{"compound": "amorphous indium gallium zinc oxide with an atomic ratio of In:Ga:Zn = 2:3:1", "system": "Ga atom (with a share of the trapped electrons; neighbours O at 1.88, 1.91 and 1.95 Å; nearest metal In at 2.65 Å; 1.81 Å from the defect) at an O vacancy (charge 0; the missing O was bonded to 1 In and 2 Ga; nearest metals In at 1.3 Å, Ga at 1.8 Å, Ga at 2.4 Å, In at 3.3 Å and Zn at 3.5 Å)", "method": "r²SCAN", "remark": "such values missed their lab check; a learned potential made the glass", "gallium-71 quadrupolar coupling C_Q [MHz]": -19.8, "electric field gradient asymmetry parameter": 0.27}
{"compound": "inward diffusion of H at the TiN(100) surface", "system": "9.8 at./nm² of adsorbed H (7 per simulation cell), weakest-bound atom migrating from the shallower (≤ 2.15 Å) to the deeper (2.15–4.3 Å) subsurface region, most stable site in each, others as surface spectators", "method": "r²SCAN+rVV10 on rescaled rev-vdW-DF2 geometries", "remark": "not checked against measurements; metastable, as a structure with two adatoms bonded lies lower; not the effective barrier, as the route passes a lower minimum that would trap the atom", "E_TS − E_IS without zero-point energy [eV]": 1.62}
{"compound": "adsorbate-free Co(0001)", "system": "O atom (bonded to Mo, and to 3 Co of the surface) of intact adsorbed MoOCl4, adsorbed at an areal density of 1.19/nm²", "method": "RPBE ΔSCF on r²SCAN+rVV10 geometries", "remark": "its lab check passed, but had no case like this; at best metastable, as a reacted form is lower", "binding energy of the O 1s photoemission line (zero at the Fermi level, calibrated using one measured line) [eV]": 530.65}
{"compound": "HfO2(-111) (monoclinic, clean surface)", "system": "C atom (in C6H18N3Sn; bonded to 3 H and N; C-N 1.45 Å) of the adsorbed product of the step Sn(NMe2)4 → Sn(NMe2)3* + NMe2*, adsorbed at an areal density of 0.76/nm²", "method": "r²SCAN+rVV10", "remark": "the product may have lower forms", "min. C-H bond distance [angstrom]": 1.09, "longest C–H bond [angstrom]": 1.10, "height z (z = 0 at the top heavy atom of the adsorbate-free surface) [angstrom]": 3.0}
{"compound": "2×2 Si(111) (adatoms plus rest atoms), clean", "system": "etch step CH2F2(g) → CH2F (on 1 Si) + F (on 1 Si) (CH2F2 breaking its C-F bond), 1.54 nm² supercell", "method": "transition-state theory on r²SCAN+rVV10", "remark": "not checked against measurements", "log10 r (r in s⁻¹ per free site) from the gas phase at 1 Torr, 25 °C": -6.2, "log10 r (r in s⁻¹ per free site) from the gas phase at 1 Torr, 250 °C": -2.8, "log10 r (r in s⁻¹ per free site) from the gas phase at 1 Torr, 600 °C": -0.7, "log10 of the surface reaction rate constant in s⁻¹ at 25 °C, from the adsorbed state": -0.5, "log10 of the surface reaction rate constant in s⁻¹ at 250 °C, from the adsorbed state": 4.6, "log10 of the surface reaction rate constant in s⁻¹ at 600 °C, from the adsorbed state": 7.4}
{"compound": "alpha-Al2O3", "system": "oxygen–hafnium defect pair (O_i–Hf_Al), charge 0, spin 1/2, about C1 symmetry, nucleus: Al with 7 O at 1.88 to 2.12 Å, 1.98 Å from the atom with the most spin", "method": "HSE", "remark": "this charge is never the stable one; the isotropic part lacks core polarization", "smallest-magnitude principal value of the ²⁷Al hyperfine tensor [MHz]": -25.2, "intermediate-magnitude principal value of the ²⁷Al hyperfine tensor [MHz]": -26.0, "²⁷Al principal hyperfine constant A_ii (largest in magnitude) [MHz]": -28.1}
{"compound": "amorphous InGaZnO4", "system": "O atom (bonded to 1 In and 2 Ga; 3.61 Å from the defect) at an O vacancy (charge +2; the missing O was bonded to 1 In and 2 Zn; nearest metals Zn at 2.0 Å, In at 2.2 Å, Zn at 2.4 Å, Ga at 2.7 Å and Ga at 2.7 Å)", "method": "r²SCAN", "remark": "such values missed their lab check; a learned potential made the glass", "¹⁷O quadrupolar coupling constant C_Q [MHz]": 4.50, "electric field gradient asymmetry parameter": 0.60}
{"compound": "water-solvated [VO(C4H4O6)(H2O)3] complex", "system": "octahedral, doublet, ligand bound by 1 alcohol O and 1 carboxyl O, protonated at alcohol O and carboxyl O; ligand, in any protonation state: L-tartrate", "method": "B3LYP-D4/C-PCM with 12 explicit outer waters", "mean V–O bond length to the ligand's alcohol group [angstrom]": 1.908, "average V–O bond distance for coordinated carboxy groups [angstrom]": 2.020, "d_avg(V=O) [angstrom]": 1.601, "mean V–O(water) bond distance [angstrom]": 2.184, "H-bond count with outer waters (solute as donor)": 6, "no. of H-bonds accepted from outer H₂O": 5}
{"compound": "SiO2/Si(001) (model 3)", "system": "regular Si-Si bond with added O (charge 0; 1.5 Å into the Si from the interface; nearest its centre are O at 0.4 Å, Si at 1.5 Å and Si at 1.5 Å) in a stack", "method": "PBEsol on HSE06 geometries", "remark": "atoms' shifts narrowly missed their lab check; one small model of the interface", "defect-induced O 1s BE shift in the initial-state approximation (one atom, 5.0 Å from the defect center) [eV]": -0.08, "defect-induced Si 2p BE shift in the initial-state approximation (one atom, 5.1 Å from the defect center) [eV]": -0.06}
{"compound": "C", "space_group": "Fd-3m", "system": "Mg on C's site next to interstitial H, charge 0, spin 1/2, about Cs symmetry, nucleus: C with 3 C at 1.46 to 1.53 Å and 1 Mg at 1.80 Å, with the most spin, mean of 2 alike", "method": "HSE", "smallest-magnitude principal component of the carbon-13 HFC tensor [MHz]": 7.16, "principal ¹³C hyperfine coupling constant of intermediate magnitude [MHz]": 7.51, "largest-magnitude principal value of the ¹³C hyperfine tensor [MHz]": 125, "core-polarization correction to the ¹³C Fermi-contact hyperfine coupling [MHz]": -46.3}
{"compound": "x = 1.75 composition of a-SiOₓ modeled by Si40O70", "system": "reaction Si-Si + HBr → Si-Br + H-Si of one molecule with one Si-Si bond, one bond selected for low TS energy, r = 2.37 Å, CN(attacked Si) = 3 O + 1 Si, CN(leaving Si) = 3 O + 1 Si, angles to the bond at the leaving atom 107°, 110° and 112°", "method": "r²SCAN+rVV10", "remark": "the glass is a bond-switching model; other bonds change too", "ZPE correction to the TS energy (relative to the gas-phase molecule and the empty glass) [eV]": 0.02}
{"compound": "GaN (gallium nitride)", "system": "manganese–arsenic defect pair (MnGa–AsN), charge +2, spin 1, about C3v symmetry, nucleus: Ga with 3 N at 1.92 Å and 1 As at 2.32 Å, 3.8 Å from the atom with the most spin, mean of 3 alike", "method": "PBEsol on HSE06 geometries", "e²qQ/h for ⁶⁹Ga [MHz]": 23.6, "site spin magnetisation (Voronoi-cell integration) [electrons]": 0.012}
{"compound": "ZrSe2/Al2Se3 heterobilayer with polar α-In2Se3-type Al2Se3", "system": "(1×1)/(1×1) cell, lattice mismatch taken up by the polar layer, its dipole and fourfold-coordinated side facing ZrSe2", "method": "optB86b-vdW", "remark": "not checked against measurements; rough, as the gap is nearly or fully closed; sensitive to the choice of valence shells", "interlayer BE [meV Å⁻²]": 21.78, "vertical separation between the closest atomic planes of neighboring layers [angstrom]": 3.090}
{"compound": "GaP (gallium phosphide)", "system": "zinc–magnesium defect pair (ZnGa–MgGa), charge -1, spin 1/2, about Cs symmetry, nucleus: Zn with 4 P at 2.34 to 2.40 Å, part of the defect, 2.36 Å from the atom with the most spin", "method": "DD-PBE0 on HSE06 geometries", "remark": "probably depends on the cell's size", "⁶⁷Zn quadrupolar coupling constant C_Q [MHz]": 13.2, "site spin magnetisation (Voronoi-cell integration) [electrons]": 0.028}
{"compound": "amorphous In-Ga mixed oxide with a molar In-to-Ga ratio of 2:1", "system": "O atom (neighbours Ga at 1.87 Å (which has 5 O), In at 2.19 Å (5 O), In at 2.19 Å (6 O)), defect-free quenched configuration #3, spectral broadening 1 eV, measured ZnO peak used as the energy calibration standard", "method": "r²SCAN with half a core hole", "remark": "such values missed their lab check; a learned potential made the glass", "E_onset (O K-edge, σ = 0.25 Mb) [eV]": 531.50, "E_centroid (O K-edge XAS, 528–548 eV) [eV]": 538.46, "X-ray absorption peak energy E_p (O K edge, 1st of 3 peaks) [eV]": 533.3, "O K-edge photoabsorption peak location (no. 2 of 3) [eV]": 535.8, "O K-edge absorption peak energy (3rd of 3 peaks) [eV]": 537.5}
{"compound": "elementary step CH3CH2OH* ⟶ CH3CH2O* + H* on a Ru(0001) surface precovered with 1,5-cyclooctadiene at 1.3 nm⁻²", "system": "1.59 nm² cell, cod: 1,5-cyclooctadiene", "method": "RPBE//rev-vdW-DF2", "reverse activation energy relative to the separately adsorbed products [eV]": 1.24}
{"compound": "hydroxylated wurtzite ZnO(0001) surface with a bridging OH density of 5.6 nm⁻²", "system": "reaction O-ZnMe* + H2O → O-Zn(OH)* + CH4 (co-reactant's ligand exchange; following O-H* + ZnMe2 → O-ZnMe* + CH4; the grafted Zn is bonded to one O and one OH of the surface), 1.08 nm² supercell", "method": "HSE06-D3(BJ)//r²SCAN+rVV10", "remark": "r2SCAN+rVV10 missed its lab check on barriers; a lower path may exist; the barrier may be largely the molecule's release from another site; the polar slab has an unscreened field", "surface reaction barrier from the adsorbed reactant, E_act [eV]": 1.39, "apparent activation energy (TS relative to the separated reactants) [eV]": 0.24, "E_a,rev (from adsorbed products) [eV]": 1.15}
{"compound": "pristine RuAl (110) facet", "system": "C atom (bonded to 3 C and Ru; C-C 1.41 to 1.49 Å, C-Ru 2.28 Å) of intact adsorbed (2,4-dimethylpentadienyl)(ethylcyclopentadienyl)ruthenium, adsorbed at an areal density of 1.00/nm²", "method": "RPBE ΔSCF on r²SCAN+rVV10 geometries", "remark": "not checked against measurements; partly dissociated, with a bond stretched by over 18%", "core-level C 1s binding-energy shift (relative to C bonded to 3 C and Ru in gaseous Ru(EtCp)(dmpd), 1.42, 1.43, 1.50 and 2.23 Å from its heavy neighbours, after adding the adsorbate-free surface's work function) [eV]": -0.76}
{"compound": "α-cristobalite SiO2(101) with 4.9 Q³ silanols/nm²", "system": "C atom (in C7H9Mn; bonded to 3 C and Mn) of the adsorbed product of the step O-H* + Mn(EtCp)2 → O-Mn(EtCp)* + EtCpH, adsorbed at an areal density of 0.61/nm²", "method": "r²SCAN ΔSCF on r²SCAN+rVV10 geometries", "remark": "not checked against measurements; the free molecule's spin state is unsure; the product may have lower forms", "C 1s binding energy shift relative to C bonded to 4 H in gas-phase CH4 [eV]": -1.31, "initial-state contribution to the C 1s core-level shift relative to C bonded to 4 H in gas-phase CH4 [eV]": 0.93, "C 1s BE shift due to final-state effects, referenced to C with 4 bonded H neighbors in CH4 vapor [eV]": -2.24}
{"compound": "orthorhombic NiSi (nickel silicide)", "space_group": "No. 62", "system": "randomly placed Nb atoms on Ni sites, concentration 24% on the nickel sublattice, 12.0 per 100 sites overall", "method": "LDA on PBEsol geometries", "remark": "the lattice partly rebuilt itself on relaxing; a cell changed shape, which a film might not allow; not fully relaxed", "DOS at E_F [states/(eV atom)]": 0.40}
{"compound": "cubic intermetallic Ni3Al", "space_group": "No. 221", "system": "P trapped at a vacancy of Al", "method": "PBEsol on rescaled r²SCAN geometries", "remark": "not checked against measurements; run without spin, though r2SCAN would give the crystal moments", "log10 of the vacancy concentration per host atom required to trap 50% of the P at 100 °C": -55.0, "log10 of the vacancy concentration per host atom required to trap 50% of the P at 400 °C": -31.4, "log10 of the vacancy concentration per host atom required to trap 50% of the P at 800 °C": -20.5}
{"compound": "a single Zr adatom at an A step (with a square microfacet) of Rh(111)", "method": "transition-state theory on RPBE with PBEsol's prefactor", "remark": "the same calculation in r2SCAN+rVV10 missed its lab check on barriers; the prefactor is assumed, and may be tenfold off", "exchange-mediated step-descent rate per path, 25 °C [s⁻¹]": 1.2e+07, "exchange-mediated step-descent rate per path, 100 °C [s⁻¹]": 1.4e+08, "exchange-mediated step-descent rate per path, 250 °C [s⁻¹]": 2.2e+09, "exchange-mediated step-descent rate per path, 400 °C [s⁻¹]": 1e+10}
{"compound": "single CO molecule + free-standing monolayer h-BN with an 16-atom, four-ring pyrene-shaped pore and 10 rim atoms each terminated by one H", "system": "relaxed defect not equivalent on both faces, the upper face chosen by convention", "method": "rev-vdW-DF2 on r²SCAN+rVV10 geometries", "remark": "r2SCAN+rVV10 missed its lab check on the few such cases measured", "upper-side physisorption energy E_ads, negative for binding [eV]": -0.149}
{"compound": "β-Ga2O3", "space_group": "C2/m", "system": "Re on Ga's site, on the Ga site with 6 O neighbours at a mean 2.00 Å, net spin 0 μB at charge +4 and 1 μB at charge +3, in a metastable form at charge +4", "method": "HSE", "remark": "the host also self-traps holes; such barriers missed their lab check, and real ones can be far lower", "classical barrier to hole trapping by the defect in charge state +3, from configuration-coordinate curves [eV]": 0.11, "Marcus-theory energy barrier to hole capture, initial charge +3 [eV]": 0.11}
{"compound": "the product complex of the gas-phase protolysis CrO2Cl2 + N2H4 → CrO2(NH2NH)Cl + HCl", "system": "singlet", "method": "PBE0-D3(BJ)//ωB97X-D3(BJ)", "remark": "not checked against measurements; spin-contaminated", "H_rel (298 K, separated reactants as zero) [kJ/mol]": -69.3}
{"compound": "antipolar o-ZrO2 (Pbca) doped with 6.25 cat.% Al and with Cl on 3.12% of the anion sites", "system": "zero pressure, one Zr30Al2O62Cl2 SQS", "method": "HSE06 on r²SCAN+rVV10 geometries", "remark": "not checked against measurements", "HOMO energy relative to the polar Pca2_1 phase, anion-aligned [eV]": 0.11, "E_CBM − E_CBM(polar Pca21 phase), aligned at the anions [eV]": -0.15}
{"compound": "amorphous In-Ga mixed oxide with a molar In-to-Ga ratio of 1:2", "system": "O atom (bonded to 1 In and 2 Ga; 3.83 Å from the defect) at an O vacancy (charge +2; the missing O was bonded to 2 In and 1 Ga; nearest metals Ga at 2.2 Å, In at 2.5 Å, Ga at 2.5 Å, In at 2.9 Å and In at 3.5 Å)", "method": "LAK on r²SCAN geometries", "remark": "such values missed their lab check; a learned potential made the glass", "¹⁷O quadrupolar coupling constant C_Q [MHz]": 3.11}
{"compound": "bare Ge(100), with buckled dimers (p(2×2))", "system": "band of the C-H stretch of CH3 bonded to N (the higher in wavenumber of 2 such; 2 modes per cell) at the reacting site after the step SiMe3(NMe2) → SiMe3* + NMe2*, 1.3 nm² cell", "method": "GGA-PBEsol", "remark": "the product may have lower forms", "d_avg of the bonds involved in the stretching mode [angstrom]": 1.109}
{"compound": "the reaction CH2N* → HCN* + H* on Al-terminated NiAl(100)", "method": "rev-vdW-DF2", "remark": "this method missed its lab check; the barrier may be too low, as DFT didn't follow the whole path", "E_TS − E_IS, with the adsorbed reactant as initial state [eV]": 0.68}
{"compound": "hexagonal La2O3", "space_group": "No. 164", "system": "vacancy–scandium defect pair (VLa–ScLa), most stable configuration on the diffusion path", "method": "r²SCAN", "remark": "a rival form or path lies close; not checked against measurements", "lowest principal value of the defect elastic dipole, q = -3, Fermi energy at the valence-band maximum (expansion positive) [eV]": -1.8, "intermediate principal double-force moment of the defect (elastic dipole, positive = expansive), charge -3, Fermi level at the top of the valence band [eV]": 1.7, "largest principal value of the elastic dipole tensor in charge state -3 with the Fermi level at the VBM (positive for lattice expansion) [eV]": 3.1}
{"compound": "H abstraction from NH3* forming NH2* and H* on Mo(110) functionalized with 1.7 acac per nm²", "system": "1.75 nm² cell, acac: acetylacetonate", "method": "RPBE//rev-vdW-DF2", "remark": "the search may have missed a lower arrangement of the layer", "E_TS − E_IS, with the adsorbed reactant as initial state [eV]": 0.92, "reverse activation energy relative to the separately adsorbed products [eV]": 1.84}
{"compound": "dissociation of SiCl2N(C(CH3)(NCH3))(CH3)* into Me-amd* and SiCl2* on Co/Si-terminated CoSi2(110)", "system": "Me-amd: N,N'-dimethylacetamidinate", "method": "RPBE//rev-vdW-DF2", "remark": "not checked against measurements", "ΔE_rxn (species adsorbed separately) [eV]": -0.58}